DFT results

α-cristobalite SiO2(101) with 4.9 single silanols per nm², reaction La-O-H* + LaCp3 → La-O-La(C5H5)2* + CpH (next cycle's ligand exchange; following O-H* + LaCp3 → O-La(C5H5)2* + CpH and then O-La(C5H5)2* + H2O → O-La(C5H5)(OH)* + CpH and then O-La(C5H5)(OH)* + H2O → O-La(OH)2* + CpH; the grafted La is bonded to two O and two OH of the surface), 1.63 nm² cell / r²SCAN+rVV10 (remark: the reference surface relaxed to a lower form; the starting fragment isn't quite the equation's) / H-C distance at the transition state (a bond that the reaction forms): 1.35 Å / La-O distance at the transition state (a bond that the reaction forms): 2.51 Å / O-H distance at the transition state (a bond that the reaction breaks): 1.29 Å / La-C distance at the transition state (a bond that the reaction breaks, shortest of 5): 2.91 Å / La-C distance at the transition state (a bond that the reaction breaks, longest of 5): 3.80 Å / lower bound on the transition state's imaginary frequency: 916 cm-1